Computed values

DFT-r2SCAN run on (112)-oriented Sr3BaOTe3 surface (P4/nmm) (remark: perhaps lowered by a distortion) finished: E_surf = 0.43 J m⁻²
r²SCAN+rVV10 run on (331)-oriented NaCs2SbCl6 double perovskite surface (Fm-3m) (remark: perhaps lowered by a distortion) finished: E_surf = 0.32 J m⁻²